First-principles data

monoclinic Cu2ZrSTe2 in C2/m by r²SCAN -> volume 23.6 Å3/atom
orthorhombic Zn3Te2Se in Immm by HSE06 (remark: without LO-TO splitting) -> ω_max(Γ) 139 1/cm
trigonal BaV2PdO8 in P-3, under biaxial strain of +1% in the (11-20) plane by DD-RSH-CAM -> computed band-gap energy 4.45 eV
tetragonal Ta4CuGa in I422 by LDA -> wavenumber of the lowest-lying optical phonon at the Brillouin zone centre (negative if imaginary) 83.29 1/cm
orthorhombic Lu2S2Te in Immm by PET-OMat-S (machine-learned potential) -> wavenumber of the lowest-lying optical phonon at the Brillouin zone centre (negative if imaginary) 34.62 1/cm
rhombohedral MgTiSe3 in R-3 by PBEsol (remark: doubtful) -> ε(0) 66.3
monoclinic NbZn in P2_1/m by PBEsol -> enthalpy of formation -0.04 eV per atom
rhombohedral BiTlF6 in R-3 by TPSSh -> volume 19.9 Å3/atom